Compound & Space group & Theory & Remark & Result & observed \\
\hline
Ag1 Cu8 & C2/m, No. 12 & PET-OMat-S (machine-learned potential) & - & cell volume per atom 12.5 A^3/atom & - \\
γ-titanium aluminide & - & HSE06 & - & theoretical band gap 0.00 eV & TiAl (phase not stated): band gap = 0 eV (metallic, no gap) \\
HfMnRhFe & P-42m & r2SCAN & doubtful & cell volume per atom 15.1 A^3/atom & - \\
Al1 Nb1 Zn2 & P4/mmm, No. 123 & RPA@r²SCAN & doubtful: it includes the strain energy of another functional's geometry & formation energy -0.30 eV atom⁻¹ & - \\
Co1 Ge1 Ni1 Si3 & R3m, No. 160 & r2SCAN & - & cell volume per atom 13.2 A^3/atom & - \\
CoPd5 & Cmmm & PBEsol & - & cell volume per atom 14.0 A^3/atom & - \\
K2HfRuO6 & Fm-3m & r2SCAN & - & magnetic moment 0.20 μ_B/atom & - \\
plutonium tribromide & P63/m, No. 176 & HSE06 & - & maximum atom-resolved spin moment 4.997 μB & - \\